Computed values

compound & space group & system & theory & remark & result & experiment \\
\hline
Ba₂FeSnO₆ & P4/mmm & -0.75% uniaxial strain along [001] & DFT-PBEsol & - & largest spin moment on one atom 2.895 μB; energy relative to the unstrained cell 0.584 meV/atom; uniaxial stress, positive in tension -1.754 GPa & - \\
MgCoO2 & R-3m & at 8 GPa & DFT-r2SCAN & - & largest spin moment on one atom 2.557 μB & - \\
CuZnVO$_{4}$ & P4$_{1}$22 & - & PBE+U & - & largest spin moment on one atom 1.100 μB & - \\
EuMo2Fe10 & Immm & - & PBE+U & - & largest spin moment on one atom 6.700 μB & - \\
MnS & I$\bar{4}$m2 & - & DFT-HSE06 & - & largest spin moment on one atom 4.375 μB & MnS (α, Fm-3m): ordered moment 5 μB (for Mn, 4.2 K) \\
Mg7Ni8Al3 & C2/m & - & DFT-PBE & - & largest spin moment on one atom 0.000 μB & - \\
TaFeSb & F-43m & on the lattice of VFeSb & DFT-r2SCAN & - & largest spin moment on one atom 0.000 μB & - \\
MnBiVO5 & P-1 & - & DFT-r2SCAN & - & largest spin moment on one atom 4.500 μB & - \\
Li$_{4}$Nb$_{3}$Mn$_{3}$Te$_{2}$O$_{16}$ & Cm & ε_[010] = +1.2%, uniaxial & DFT-PBE & not the ground state & largest spin moment on one atom 3.988 μB; energy relative to the unstrained cell 0.843 meV/atom; uniaxial stress, positive in tension 1.712 GPa & - \\
MnP-type FeAs & Pnma & +1.6% biaxial (001) strain at constant perpendicular cell length & DFT-PBEsol & - & largest spin moment on one atom 1.041 μB; mean in-plane stress, positive in tension 5.828 GPa & unstrained FeAs (MnP type, Pnma): ordered moment 0.51 μB (for Fe, double helix) \\
Ti$_{5}$Ni$_{15}$B & P4/mmm & - & DFT-PBE & - & largest spin moment on one atom 0.090 μB & - \\
BaMnC$_{2}$O$_{6}$ & R$\bar{3}$c & - & DFT-r2SCAN & - & largest spin moment on one atom 4.590 μB & - \\
Ba3MnV2O9 & P63/mmc & - & DFT-r2SCAN & - & largest spin moment on one atom 4.410 μB & - \\
NaV3O8 & P21/m & - & PBE+U & - & largest spin moment on one atom 0.000 μB & - \\
LiFe$_{2}$P$_{2}$O$_{8}$ & Cm & - & DFT-r2SCAN & - & largest spin moment on one atom 4.080 μB & - \\
Ag$_{2}$NiCr$_{3}$O$_{8}$ & R$\bar{3}$m & - & DFT-r2SCAN & - & largest spin moment on one atom 2.670 μB & - \\